## SnPb2CGe2 [P3m1]
GGA-PBE results
formation energy per atom: 0.6 eV per atom

## CuPt-ordered GaAlAs2 [R3m, No. 160], +2.4% biaxial strain parallel to (0001)
SCAN results
theoretical lowest direct band-gap energy E_dir: 0.685 eV

## HfPt3S7Se [P3m1, No. 156], at p = 4.5 GPa
PBE+D3(BJ) results
a-axis length: 3.567 Å
unit cell dimension c: 19.02 Å
volumetric mass density: 8.454 g/cm3
avg. NN distance rNN: 2.424 Å
⟨dNN⟩ (Pt site, 6-fold coordination): 2.395 Å

## La2FeAlO6 [Fm-3m]
vdW-DF2 results
net magnetization: 0.5 Bohr magnetons per atom

## YSc2InN4 [P2/m, No. 10], uniaxially strained by +1% along [001], zero transverse strain
r²SCAN results
average electron effective mass: 0.33 m_0

## Zr2CN [C2/m, No. 12], -0.8% strain applied along the [010] axis
MACE-MPA-0 (machine-learned potential) results
cell volume per atom: 13 Å^3/atom

## Ga3Al3As5Sb [Cm, No. 8], +1% biaxial strain parallel to (001)
HSE06@PBE results
theoretical lowest direct band-gap energy E_dir: 1.204 eV

## Ga2InP2As [Imm2], -0.8% uniaxial strain along [100]
GFN1-xTB (tight binding) results
strain energy: 0.438 meV/atom
applied uniaxial stress (σ > 0 for tension): -0.729 GPa

## Ti2TaNbO8 [Pm, No. 6], +0.8% biaxial strain parallel to (100)
GGA-PBEsol results
remark: doubtful
DOS near EF (about ±0.4 eV): 0.476 states/eV per atom

## TiNbNi4Al2 [P4/mmm, No. 123], lattice fixed to that of TiNbRu4Al2
GGA-PBE results
DOS near EF (about ±0.2 eV): 0.906 states/eV per atom

## cubic RbCdF3 [Pm-3m], +1.5% shear strain between [001] and [110]
PBE+SOC results
remark: doubtful
directionally averaged hole effective mass (harmonic mean): 1.035 m_0

## KCdLuH6 [P3m1]
optB86b-vdW results
average electron effective mass: 0.39 m_0

## NiAs-type BaO [P63/mmc], -2.4% uniaxial strain along [1-100]
GGA-PBEsol results
remark: doubtful
average electron effective mass: 0.52 m_0
experimental value: unstrained BaO (phase not stated): electron mass 0.59 m_e (600 K, Hall mobility)

## BaMnPbBi [Imm2, No. 44], uniaxially strained by +3.6% along [001], zero transverse strain
GGA-PBE results
avg. NN distance rNN: 3.147 Å
shortest Ba–neighbor distance in the first coordination shell: 3.607 Å
largest Ba–ligand distance in the first coordination shell: 4.175 Å

## SnSi4Ge5 [Cm, No. 8], -2% strain applied along the [001] axis
GGA-PBEsol results
theoretical band gap: 0.2 eV

## alpha-vanadium(V) oxide, at p = 2 GPa
HSE03 results
theoretical band gap: 2.9 eV
experimental value: V2O5 (Pmmn) at ambient pressure: band gap 2.1 eV